Computed values

gaseous Pt(CO)3(SMe2) (name: tricarbonyl(dimethyl sulfide)platinum) was studied in ωB97X-D3(BJ), where its largest C–Pt–S bond angle equals 104 deg.